Simulation summary

[GGA-PBEsol] InGa3AlP5 (R3m, #160), +2.25% (0001) biaxial strain: mean electron mass = 0.16 electron masses
[GGA-PBE] L12 PtCu3: lattice constant a = 3.728 Å, density = 12.36 g/cm³, mean distance to the nearest neighbour = 2.636 Å [experiment: a = 3.68 Å (cP4)]